First-principles data

- 1T-hafnium(IV) sulfide [P-3m1], Ge(Hf): HSE06 (remark: a charge may not be stable) max. stable charge state q 2 e
- amorphous In-Ga-Zn-O (In:Ga:Zn = 2:2:1), In atom (bonded to 6 O; to 5 O without the defect; 2.77 Å from the defect) at interstitial H (charge +1; as a hydroxyl; nearest metals Zn at 2.5 Å, Zn at 2.7 Å, Ga at 2.8 Å, In at 2.8 Å and In at 2.9 Å): r²SCAN (remark: such values missed their lab check, which had only other elements; a learned potential made the glass) QCC C_Q for In-115 276 MHz, asymmetry η_Q of the quadrupole coupling tensor 0.67